Computed values

r2SCAN with HSE06 band edges run on ferroelectric LiTaO₃, Ge replacing Ta (remark: a charge may not be stable; a further charge may be stable; this method missed its lab check) finished: lowest stable charge = -3 e
HSE06 hybrid DFT run on B₄C (#8), Ti interstitial (remark: a lower state may be missing; this method missed its lab check) finished: lowest stable charge = -2 e